{"compound": "beta-ZrSb2", "method": "DFT-r2SCAN", "share of sunlight that a flat surface absorbs [%]": 47, "plasmonic quality −ε1/ε2 at 633 nm": 0.00, "reflectance at 633 nm [%]": 51, "transmittance of daylight through a film 10 nm thick [%]": 17, "contrast of the reflectance between polarisations at 633 nm [points]": 7, "ratio of the second-greatest to the greatest of the three principal plasma energies": 0.91}
{"compound": "CaZnIn", "space_group": "P63/mmc, hexagonal", "method": "DFT-r2SCAN", "share of sunlight that a flat surface absorbs [%]": 36, "plasmonic quality −ε1/ε2 at 532 nm": 0.76, "reflectance at 532 nm [%]": 59, "transmittance of daylight through a film 10 nm thick [%]": 31, "contrast of the reflectance between polarisations at 532 nm [points]": 25}